- amorphous Al₂O₃/amorphous InGaZnO₄ heterostructure, Zn atom (bonded to 3 O at 1.85 to 1.99 Å; 3.9 Å from the defect's centre; 0.4 Å into the amorphous InGaZnO4 from the interface) at N on O's site with added H (charge +6; 3.7 Å into the amorphous InGaZnO4 from the interface) in a stack: HSE06 (remark: one small model of the interface; includes a wider rearrangement of the stack; an unsure alignment; atoms move off their sites) q_IAO(Zn) in the ground state 1.53 e